First-principles data

We ran GAM on tetragonal CaZn$_2$GeSi (I$\bar{4}$m2, No. 119) and found that its volume is 18.9 Å³ per atom.
We ran SevenNet-l3i5 (machine-learned potential) on tetragonal Ni$_8$Ga (I4/mmm, No. 139) and found that its elastic constant C44 is 104.0 GPa, its Poisson's ratio (Hill average) is 0.338, its longitudinal speed of sound in a polycrystal is 5.580 km/s, its transverse speed of sound in a polycrystal is 2.761 km/s and its elastic Debye temperature is 413.9 K.
We ran HSEsol on tetragonal GdSnN (P4/nmm, No. 129) and found that its magnetic moment is 2.19 μB per atom.
When L12 TiIr$_3$ (Pm$\bar{3}$m, No. 221) is calculated with DFT-r2SCAN, the lowest optical phonon at the zone centre (negative if imaginary) is 129.3 cm⁻¹.